First-principles data

The (11-20) surface of TlGaO3 (space group P63/mmc) (against: water) was studied in band alignment in DD-RSH-CAM (as a correction to r²SCAN), where its band-edge margin for H₂ production at pH 7 with the DD-RSH-CAM functional equals -0.79 eV, its DD-RSH-CAM driving force for water oxidation at pH 7 equals 2.17 eV and its limiting driving force for water splitting at pH 7 (DD-RSH-CAM) equals -0.79 eV.

The (100) surface of CsSi (cesium monosilicide) (space group C2/c) (against: water) was studied in band alignment in DD-RSH-CAM (as a correction to r²SCAN+rVV10), where its band-edge margin for H₂ production at pH 7 with the DD-RSH-CAM functional equals 3.97 eV, its DD-RSH-CAM driving force for water oxidation at pH 7 equals -2.67 eV and its limiting driving force for water splitting at pH 7 (DD-RSH-CAM) equals -2.67 eV.

Within band alignment in DD-RSH-CAM (as a correction to r²SCAN+rVV10), the (11-22) surface of Na2Te (disodium telluride) (space group P63/mmc) (against: water) is found to have a band-edge margin for H₂ production at pH 7 with the DD-RSH-CAM functional of 1.85 eV, a DD-RSH-CAM driving force for water oxidation at pH 7 of 0.41 eV and a limiting driving force for water splitting at pH 7 (DD-RSH-CAM) of 0.41 eV.